Computed values

According to r2SCAN, an O atom (neighbours Zn at 1.95 Å (which has 4 O), Zn at 1.99 Å (4 O), In at 2.14 Å (5 O), In at 2.52 Å (6 O); 3.9 Å from the defect) at an O vacancy (charge +2; the missing O was bonded to 4 In; nearest metals In at 2.3 Å, In at 2.4 Å, In at 2.5 Å, In at 2.8 Å and Zn at 3.4 Å) in non-crystalline In-Zn oxide of metal composition In:Zn = 2:1 (remark: such values missed their lab check; a learned potential made the glass; the sign means little, as η is near 1) has a ¹⁷O NMR quadrupolar coupling parameter C_Q of 1.38 MHz and an electric field gradient asymmetry parameter of 0.93.